a-In-Zn-O (cation ratio In:Zn = 5:1), 102 O atoms, defect-free, melt-quenched sample 4 by DFT-r2SCAN (remark: such values missed their lab check; a learned potential made the glass) -> average absolute nuclear quadrupole coupling constant C_Q of ¹⁷O across all sites 3.02 MHz, ¹⁷O QCC C_Q (mean magnitude over the 26 oxygen atoms coordinated to 3 metal centers) 4.49 MHz, ¹⁷O QCC C_Q (mean magnitude over the 74 oxygen atoms coordinated to 4 metal centers) 2.51 MHz
a-In-Ga-O (cation ratio In:Ga = 1:5), 108 O atoms, defect-free, melt-quenched sample 4 by DFT-r2SCAN (remark: such values missed their lab check; a learned potential made the glass) -> average absolute nuclear quadrupole coupling constant C_Q of ¹⁷O across all sites 4.81 MHz, ¹⁷O QCC C_Q (mean magnitude over the 4 oxygen atoms coordinated to 2 metal centers) 5.94 MHz, ¹⁷O QCC C_Q (mean magnitude over the 91 oxygen atoms coordinated to 3 metal centers) 5.08 MHz, ¹⁷O QCC C_Q (mean magnitude over the 13 oxygen atoms coordinated to 4 metal centers) 2.58 MHz